{"formula": "Ca2Mg3Ir2", "sg": "C2/m", "xc": "r2SCAN", "shear modulus [GPa]": 31.4, "Young's modulus [GPa]": 80.8, "Poisson ratio": 0.29, "density [g/cm³]": 5.92, "hydrostatic bulk modulus [GPa]": 61.6, "universal anisotropy index": 0.66}
{"formula": "Sc2HfPt2", "sg": "P4/mbm", "xc": "r2SCAN", "colour CIELAB (L*)": 80, "colour CIELAB (a*)": -3, "colour CIELAB (b*)": 10, "colour CIELAB (C*)": 11}
{"formula": "tetragonal YNiBC", "sg": "P4/nmm", "xc": "r2SCAN", "field gradient Vzz (Y) [×10²¹ V/m²]": 4.27, "field gradient's asymmetry (Y)": 0.00, "field gradient Vzz (Ni) [×10²¹ V/m²]": 3.23, "field gradient's asymmetry (Ni)": 0.00, "quadrupole coupling size (Ni) [MHz]": 12.7, "highest NQR line (Ni) [MHz]": 6.33}
{"formula": "cubic BaAu3As3", "sg": "Pm-3n", "xc": "r²SCAN+rVV10", "absorption of a small sphere in water (400 to 700 nm) [μm²/μm³]": 19, "absorption of a small sphere in water (700 to 1350 nm) [μm²/μm³]": 4.8}
{"formula": "monoclinic TaW", "sg": "P2_1/m", "xc": "r2SCAN", "states at Fermi level with spin-orbit coupling [per eV per atom]": 0.77, "cohesive energy with spin-orbit coupling [eV/atom]": 7.62}
{"formula": "Ca2Ni3Cu4", "sg": "Fmmm", "xc": "r2SCAN", "width of hyperbolic range [eV]": 0.00, "mean interband ε2 from 800 to 2500 nm": 43}
{"formula": "monoclinic C5H7BClNO2", "sg": "Pc", "xc": "r²SCAN+rVV10 shifted to the HSE06 gap", "refractive index at long wavelengths": 1.72, "electronic permittivity": 2.95, "refractive index at 589 nm": 1.75, "birefringence at long wavelengths": 0.153, "birefringence at 589 nm": 0.166, "Abbe number": 27}
{"formula": "trigonal RbPbCrF6", "sg": "P3", "xc": "r²SCAN + spin-orbit coupling", "orbital moments (spins along c, Cr) [μB]": -0.028, "orbital moments (spins along a, Cr) [μB]": -0.026}